Simulation summary

Formula, Method, Remark, E_m(Ni_Cu–V_Cu) [eV]
volume diffusion of Ni in fcc Cu, DFT (PBEsol), the same calculation in r2SCAN missed its lab check, 1.14